First-principles data

crystal & space group & method & atomic volume [Å3/atom] \\
\hline
Na2CeAg2S4 & C2/m & r2SCAN & 22.4 \\